Simulation summary

formula; symmetry; lab value; theory; result
Rb2CoS2; Ibam; -; PBE; ΔH_f -0.8 eV per atom
Ca2AsBr; R-3m; -; r2SCAN+rVV10; "calculated density 3.51 g/cm³; ΔE vs. competing phases 10 meV atom⁻¹; energy of cohesion 4.05 eV per atom"
Bi3Sb; Pmc21; -; r2SCAN; V/N 36 A^3/atom
Fe4O6·3H2O; P1; -; r2SCAN+rVV10; computed smallest direct gap 1.39 eV
Hg2FeWO6; Imm2; -; r2SCAN+U; "calculated density 8.83 g/cm³; ΔE vs. competing phases 112 meV atom⁻¹"
La4InI5; C2/m; -; optB86b-vdW; V/N 39 A^3/atom
Co3NiH2; P4/mmm; -; r2SCAN+rVV10; ΔH_f 0.1 eV per atom
Cs2SrMgBi2; Pccm; -; r2SCAN+rVV10; "calculated density 5.09 g/cm³; ΔE vs. competing phases 20 meV atom⁻¹; energy of cohesion 2.49 eV per atom"
TiSb2; I4/mcm; -; r2SCAN; "calculated density 7.44 g/cm³; energy of cohesion 3.68 eV per atom; D(E_F) 0.18 per eV per atom"
C49 zirconium disilicide; -; density = 4.87 g/cm³ (orthorhombic); r2SCAN; "calculated density 4.87 g/cm³; energy of cohesion 5.67 eV per atom; D(E_F) 0.21 per eV per atom"
In2GeP2; R3m; -; HSE06; computed band-gap energy 0.7 eV
CrVF5; C2/c; -; r2SCAN+U+rVV10; "calculated density 3.87 g/cm³; ΔE vs. competing phases 48 meV atom⁻¹"